Computed values

(001)-oriented LiAgF₄ surface (#14), film 8.1 angstroms in thickness
functional: PBEsol
E_surf: 0.19 J/m^2

(100)-oriented AgAl₅ surface (#12), film 14.0 angstroms in thickness
functional: r2SCAN
E_surf: 0.93 J/m^2